First-principles data

bare Si(100) in the p(2×2) buckled-dimer reconstruction, surface Si atom (bonded to 3 Si, and to Si of the adsorbate; 0.2 Å below the adsorbate-free surface's top heavy atom) beside the adsorbed product of the step SiMe3(NMe2) → SiMe3* + NMe2*, coverage 0.85 per nm²
functional: PBEsol ΔSCF on r²SCAN+rVV10 geometries
remark: its lab check passed, but had no case like this; the product may have lower forms
BE(Si 2p3/2) relative to E_vac of the surface prior to adsorption (single-line experimental calibration): 104.28 eV
silicon 2p3/2 core-electron binding energy shift (ΔCEBE) from the same level in the substrate: -0.06 eV

dried amorphous SiO2, with strained, exposed Si and 1.4 free OH per nm², surface Si atom (bonded to 4 O, and to S of the adsorbate; 1.5 Å below the adsorbate-free surface's top heavy atom) beside intact adsorbed PhSH, coverage 0.69 per nm²
functional: PBEsol ΔSCF on r²SCAN+rVV10 geometries
remark: its lab check passed, but had no case like this; one small patch, and a learned potential made the glass; the surface is metastable, as it has a lower form
BE(Si 2p3/2) relative to E_vac of the surface prior to adsorption (single-line experimental calibration): 108.95 eV
silicon 2p3/2 core-electron binding energy shift (ΔCEBE) from the same level in the substrate: 0.38 eV

clean (010) face of orthorhombic NiSi (Pnma, shortest axis b), surface Si atom (bonded to H, 4 Ni and Si; 0.1 Å above the adsorbate-free surface's top heavy atom; one of 2 alike) beside reacted H2Se (split into Se (on Ni and Si) and 2 × H (on Si)), coverage 0.89 per nm²
functional: PBEsol ΔSCF on r²SCAN+rVV10 geometries
remark: its lab check passed, but had no case like this; the thin slab distorts; the surface is metastable, as it has a lower form; other products may be lower
BE(Si 2p3/2) relative to the Fermi edge with single-line experimental calibration: 99.31 eV
silicon 2p3/2 core-electron binding energy shift (ΔCEBE) from the same level in the substrate: -0.46 eV